1. MoCp(CO)2(NO) adsorbed on Mo(110) precovered with 4.6 H per nm², supercell area of 1.75 nm²: rev-vdW-DF2 max. C-O bond length (adsorbate) 1.36 Å, length of the Mo–N bond in the adsorbed state 2.00 Å, length of the N–O bond in the adsorbed state 1.48 Å